DFT results

orthorhombic IrCo5V4Ti2 (Imm2); PET-OMat-S (machine-learned potential); K0: 181 GPa
tetragonal ScY4La4 (I4/mmm); PBEsol; K0: 37 GPa
monoclinic ordered Sn0.5Ge0.25Si0.25 (P21/m); PBEsol; K0: 56 GPa
monoclinic ordered Al0.5In0.5As0.25Sb0.75 (C2); MACE-MPA-0 (machine-learned potential); K0: 48 GPa
tetragonal ordered MgSe0.5S0.5 (P-4m2); r2SCAN; K0: 55 GPa
monoclinic Rh8IrRuV2 (C2/m); MACE-MPA-0 (machine-learned potential); K0: 273 GPa
rhombohedral GaZr2C (R-3m); PET-MAD-S 1.6 (machine-learned potential); K0: 127 GPa
La2Ru4AlIn3B2 (I4mm); PET-MAD-S 1.6 (machine-learned potential); K0: 115 GPa
RuPdGaAl (F-43m); MACE-MPA-0 (machine-learned potential); K0: 193 GPa
Ir2CoAl (P3m1); PBEsol; K0: 257 GPa
orthorhombic V3Nb3C4 (Amm2); PET-MAD-S 1.6 (machine-learned potential); K0: 277 GPa
tetragonal CuAgScY (P4mm); PET-OMat-S (machine-learned potential); K0: 73 GPa
orthorhombic GaTa4Te2Se2S4 (Imm2); PBEsol; K0: 69 GPa
orthorhombic K3H2F (Immm); HSE06; K0: 19 GPa
monoclinic InSb5Se4Te5 (Cm); MACE-MPA-0+D3(BJ) (machine-learned potential); K0: 32 GPa
trigonal MoNb2ZrN4 (P3m1); PBEsol; K0: 323 GPa